Computed values

- Zn2SnSiAs4 [I-4], In on Zn's site: a hydrogen-like model (on r2SCAN's band mass) (remark: a hydrogen-like estimate) EC − ED (HSE06) 0.01 eV, HSE06 depth of the defect's deepest level from the nearer band edge 0.01 eV
- Cu2P7 [C2/m], (11-1)-oriented surface: r²SCAN specific surface energy 0.69 J/m^2
- BaMgO2 [Cmcm]: HSE06 with spin-orbit coupling where it matters, at 300 K HSE06 electron DOS mass 0.63 m_0
- Lu3GeSe2 [Immm], (105)-oriented surface: r2SCAN+rVV10 electron work function 3.07 eV
- Fe4Ni3 [P-1], (013)-oriented surface: r²SCAN specific surface energy 2.30 J/m^2
- Co2AuTe4 [Fd-3m], (111)-oriented surface, ISPIN = 1: r2SCAN+rVV10 specific surface energy 0.92 J/m^2
- Y2AuGe [Amm2]: GGA-PBEsol average volume per atom 23.0 Å³/atom
- Mg7In8MoF40 [P-1]: r2SCAN0 computed electronic band gap 0.00 eV
- Rh5Pb3 [Pbam]: r²SCAN average volume per atom 17.2 Å³/atom
- P4O7 [P2_1/c], (010)-oriented surface: r2SCAN+rVV10 specific surface energy 0.17 J/m^2
- Ti4N5 [I4/m], interstitial Cl: r²SCAN ΔV on adding one Cl atom 14.0 Å3, net cell magnetic moment change ΔM for one added Cl atom 0.00 μ_B
- Cd7ZnTe8 [F-43m]: HSE06 with spin-orbit coupling HSE06 band gap reduction due to spin-orbit coupling 0.30 eV
- Zr2SeS2 [Fddd]: r²SCAN average volume per atom 21.5 Å³/atom
- ordered AgIn0.5Ga0.5TeSe [C2]: HSE06 with spin-orbit coupling where it matters, averaged at 300 K, over all directions avg. mh* at the HSE06 level 0.57 m_0
- Cs4Au3 [I-43d]: r²SCAN average volume per atom 45.1 Å³/atom
- ScCu3Al2 [P-3m1]: r²SCAN shear modulus G 53 GPa, elastic modulus (E) 137 GPa
- Gd2CuO4 [I4/mmm], (101) surface: r²SCAN specific surface energy 1.20 J/m^2
- CoOs [Pmma], (101)-oriented surface: r²SCAN electron work function 4.73 eV
- CaZrBi [P4/nmm]: r2SCAN+rVV10 mean linear thermal expansion coefficient at 300 K within the full quasi-harmonic approximation (r2SCAN) 11.8 10⁻⁶/K, degree of cancellation of the positive thermal expansivity contribution by negative-γ phonon modes at T = 300 K (r2SCAN meta-GGA) 0.00 %
- TlBSe3 [Cc]: r²SCAN donor level depth EC − ED (hydrogenic model) 19.2 meV, donor Bohr radius 19.2 Å, static dielectric constant for point-charge screening 20.3
- La2InO2 [I4/mmm], (001) surface: r²SCAN (remark: may be polar) specific surface energy 0.92 J/m^2
- BaGa2Se4 [Fddd]: r2SCAN+rVV10 ΔHf -1.27 eV atom⁻¹
- Ca3Ga3SbSi2O14 [P321]: r²SCAN ΔHf -2.69 eV atom⁻¹
- CdInAsS [R3m], neutral cadmium vacancy: r2SCAN+rVV10 vacancy-induced change in total magnetic moment 0.00 μ_B
- AgMg2GaTe4 [I-42m]: the study of doping limits (r2SCAN, against HSE06's band edges) n-type Fermi-level pinning position below the conduction band edge 0.71 eV, VBM-referenced Fermi energy at the hole-doping limit 0.45 eV, larger of the n-type and p-type doping limits 0.71 eV
- LuOI [P4/nmm]: r²SCAN ε∞ (r2SCAN) 4.61
- Cu8Ag [I4/mmm], (109)-oriented surface: r²SCAN electron work function 4.77 eV
- ordered Mg0.8Hg0.2S [R3m]: r2SCAN+rVV10 theoretical density 3.29 g cm⁻³, energy relative to competing phases 61 meV/atom, E_coh 3.69 eV atom⁻¹
- Mn2TeO6 [P42/mnm], (110) surface: r2SCAN+rVV10 specific surface energy 0.78 J/m^2
- chalcopyrite MgSiAs2 [I-42d], Li on Mg's site: the study of a defect (r2SCAN, against HSE06's band edges, with one trapped carrier's self-interaction removed) ΔHf of the defect at EF = E_VBM + Eg/2 in its most favorable growth limit 0.34 eV
- KCa7Sn4Se16 [C2/m]: HSEsol theoretical density 4.25 g cm⁻³, energy relative to competing phases 108 meV/atom
- TaON [C2/m]: r²SCAN ε(0) 35.1